Formula  Space group  Functional  Result
orthorhombic LaMgPtAl  Cmc21, #36  r2SCAN meta-GGA  elastic constant (C44) 38.1 GPa; elastic constant (C55) 60.6 GPa; elastic constant (C66) 31.0 GPa
SrMoO3  P21/m  r²SCAN+U  elastic constant (C44) 65.4 GPa; elastic constant (C55) 108 GPa; elastic constant (C66) 65.0 GPa; elastic constant (C15) 12.2 GPa; elastic constant (C25) -3.0 GPa; elastic constant (C35) 10.0 GPa
Y2ScCu3  P4/mmm  r2SCAN meta-GGA  elastic constant (C11) 130 GPa; elastic constant (C12) 55.2 GPa; elastic constant (C13) 55.4 GPa; elastic constant (C33) 135 GPa; elastic constant (C44) 38.4 GPa; elastic constant (C66) 42.2 GPa
rhombohedral BaGa2As2O7  R32, #155  r2SCAN meta-GGA  elastic constant (C11) 124 GPa; elastic constant (C12) 64.2 GPa; elastic constant (C13) 38.9 GPa; elastic constant (C33) 83.5 GPa; elastic constant (C44) 11.5 GPa; elastic constant (C14) 5.6 GPa
monoclinic Co2In3  C2/m, #12  r2SCAN meta-GGA  elastic constant (C11) 148 GPa; elastic constant (C12) 44.1 GPa; elastic constant (C13) 53.1 GPa; elastic constant (C22) 157 GPa; elastic constant (C23) 38.8 GPa; elastic constant (C33) 202 GPa
Ca3InGa  Cmcm  r2SCAN meta-GGA  elastic constant (C11) 64.2 GPa; elastic constant (C12) 24.4 GPa; elastic constant (C13) 5.1 GPa; elastic constant (C22) 36.3 GPa; elastic constant (C23) 24.8 GPa; elastic constant (C33) 64.9 GPa
Ba2AgGaN  P21/m  r²SCAN+rVV10  elastic constant (C44) 16.1 GPa; elastic constant (C55) 16.5 GPa; elastic constant (C66) 12.2 GPa; elastic constant (C15) -1.4 GPa; elastic constant (C25) -3.3 GPa; elastic constant (C35) 5.7 GPa
hexagonal Ca3ZnAl3Si2  P-62m, #189  r2SCAN meta-GGA  elastic constant (C11) 111 GPa; elastic constant (C12) 41.4 GPa; elastic constant (C13) 36.3 GPa; elastic constant (C33) 126 GPa; elastic constant (C44) 60.2 GPa
triclinic Se2S  P1, #1  r²SCAN+rVV10  elastic constant (C45) 0.0 GPa; elastic constant (C46) 0.1 GPa; elastic constant (C56) -0.1 GPa
Zr3(AsO4)4(O2)2  P-1  r2SCAN meta-GGA  elastic constant (C24) -7.1 GPa; elastic constant (C25) -4.5 GPa; elastic constant (C26) 15.9 GPa; elastic constant (C34) -14.8 GPa; elastic constant (C35) -5.8 GPa; elastic constant (C36) 16.3 GPa
C28H34  P-1  r²SCAN+rVV10  elastic constant (C11) 13.5 GPa; elastic constant (C12) 9.2 GPa; elastic constant (C13) 11.2 GPa; elastic constant (C22) 19.2 GPa; elastic constant (C23) 13.4 GPa; elastic constant (C33) 16.4 GPa
orthorhombic TaPdSi  Pnma, #62  r2SCAN meta-GGA  elastic constant (C11) 315 GPa; elastic constant (C12) 187 GPa; elastic constant (C13) 140 GPa; elastic constant (C22) 299 GPa; elastic constant (C23) 193 GPa; elastic constant (C33) 332 GPa
monoclinic La6As3PS2  C2/m, #12  r²SCAN+rVV10  elastic constant (C46) -10.3 GPa
orthorhombic Ca5Sb4  Cmce, #64  r²SCAN+rVV10  elastic constant (C44) 17.8 GPa; elastic constant (C55) 29.1 GPa; elastic constant (C66) 10.7 GPa
rhombohedral MnHf3Se6  R-3, #148  r2SCAN meta-GGA  elastic constant (C15) 6.1 GPa
trigonal InHfSbO6  P-31c, #163  r2SCAN meta-GGA  elastic constant (C11) 324 GPa; elastic constant (C12) 151 GPa; elastic constant (C13) 113 GPa; elastic constant (C33) 193 GPa; elastic constant (C44) 78.2 GPa; elastic constant (C15) -2.7 GPa
monoclinic Ca4PtAg3  Pm, #6  r2SCAN meta-GGA  elastic constant (C11) 71.9 GPa; elastic constant (C12) 39.4 GPa; elastic constant (C13) 29.1 GPa; elastic constant (C22) 74.2 GPa; elastic constant (C23) 37.3 GPa; elastic constant (C33) 55.3 GPa
orthorhombic Ba2CuZrS5  Cmc21, #36  r²SCAN+rVV10  elastic constant (C11) 103 GPa; elastic constant (C12) 31.8 GPa; elastic constant (C13) 41.1 GPa; elastic constant (C22) 60.3 GPa; elastic constant (C23) 36.9 GPa; elastic constant (C33) 73.9 GPa
rhombohedral La6RuIrPt2  R3, #146  r2SCAN meta-GGA  elastic constant (C15) -1.2 GPa
SrBi2IrO6  P21/c  r2SCAN meta-GGA  elastic constant (C46) 1.5 GPa
SiPN3  Cc  r2SCAN meta-GGA  elastic constant (C44) 75.6 GPa; elastic constant (C55) 151 GPa; elastic constant (C66) 89.0 GPa; elastic constant (C15) -2.8 GPa; elastic constant (C25) -2.6 GPa; elastic constant (C35) 1.0 GPa
Tm3Rh3Ga8  Immm  r2SCAN meta-GGA  elastic constant (C11) 184 GPa; elastic constant (C12) 79.3 GPa; elastic constant (C13) 71.4 GPa; elastic constant (C22) 155 GPa; elastic constant (C23) 82.5 GPa; elastic constant (C33) 168 GPa
trigonal SrCaCu2As2  P-3m1, #164  r2SCAN meta-GGA  elastic constant (C11) 166 GPa; elastic constant (C12) 42.0 GPa; elastic constant (C13) 30.4 GPa; elastic constant (C33) 93.8 GPa; elastic constant (C44) 39.5 GPa; elastic constant (C14) 4.2 GPa
triclinic YTa3O9  P1, #1  r2SCAN meta-GGA  elastic constant (C11) 229 GPa; elastic constant (C12) 133 GPa; elastic constant (C13) 93.8 GPa; elastic constant (C22) 284 GPa; elastic constant (C23) 85.2 GPa; elastic constant (C33) 376 GPa